| formula | symmetry | system | theory | remark | heat of formation [eV/atom] |
|---|---|---|---|---|---|
| Zr4Pt2NiPd | P1, #1 | P1 order with 67% unlike pairs | r²SCAN+rVV10 | doubtful: it includes the strain energy of another functional's geometry | -0.87 |
| MgV2B6 | P6/mmm, #191 | - | DFT (PBEsol) | - | -0.56 |
| Bi2STe2 | Cm, #8 | - | MACE-MPA-0+D3(BJ) (machine-learned potential) | - | -0.24 |
| Sn2Ge2SeTe3 | Cmmm, #65 | - | DFT (PBEsol) | - | -0.20 |